Simulation summary

crystal, symmetry, method, remark, result, experiment
Mn2CoGe2, Pnma, r2SCAN, -, compression modulus 105 GPa, -
Ge3N4 (211) surface, I-43d, r2SCAN, may be polar, surface energy per unit area 2.33 J/m^2, -
Li3MnAl3O7, P2_1, r2SCAN+U, -, formation energy per atom -2.86 eV per atom, -
Ba2GaO3, P2_1/c, r2SCAN, -, cell volume per atom 19.3 A^3/atom, -
CeV3O9, P21/m, r2SCAN, the magnetic order is undecided, magnetic moment 0.08 μ_B/atom, -
MnTiO4, Cmmm, r2SCAN+U, -, crystallographic density Dx 4.68 g/cm3, -
SiO2, C2/m, r2SCAN, -, modulus of rigidity (G) 164 GPa; Young's modulus E 406 GPa, "SiO2 (amorphous, fused quartz): shear modulus = 31.2 GPa (298 K); SiO2 (amorphous, fused silica): Young's modulus = 72.4 GPa (298 K)"
La3Au5Si2, P-6m2, r2SCAN, -, formation energy per atom -0.84 eV per atom, -